compound; space group; case; method; remark; result
Pb5ZrTi4O15; Cmm2; N on O's site, site 8f at 0.25 0.35 0.35; HSE06; -; "E(2+/3+) - E_VBM 0.24 eV; E_CBM - E(2+/3+) 2.97 eV"
Cu2ZnSiTe3S; Cm; (11-1) surface plane, Te-terminated, with Si beneath, from the bulk band edges; HSE06; -; ionization energy 5.47 eV
tau-Co23B6; -; (100) surface plane, B-terminated, with 4 Co beneath; r²SCAN; -; E_vac − EF 4.52 eV
ThNBr; P4/nmm; C substitutional on N (C_N); r2SCAN+rVV10 with HSE06 band edges; further charges may be stable; PL FWHM (300 K, electron capture, initial charge 0) 0.44 eV